Computed values

Within DFT-PBEsol, Cr2C [P-31m] is found to have a density of 6.72 g/cm³, an energy above competing phases of 53 meV/atom and a states at Fermi level of 0.93 per eV per atom.
Within r2SCAN+rVV10, PTeSe3 [P2_1/m] is found to have a density of 5.01 g/cm³, an energy above competing phases of 147 meV/atom, a cohesive energy of 2.75 eV/atom and a states at Fermi level of 0.35 per eV per atom.
Hf2InP [P6_3/mmc] was studied in r2SCAN+rVV10, where its density equals 10.26 g/cm³, its energy above competing phases equals 26 meV/atom, its cohesive energy equals 5.77 eV/atom and its states at Fermi level equals 0.29 per eV per atom.
Within r2SCAN+D4, rhombohedral Bi2Te3 [R-3m] is found to have a density of 7.51 g/cm³ and an energy above competing phases of -64 meV/atom. In experiments on Bi2Te3 (R-3m), the density is 7.7 g/cm³ (rhombohedral, 293 K).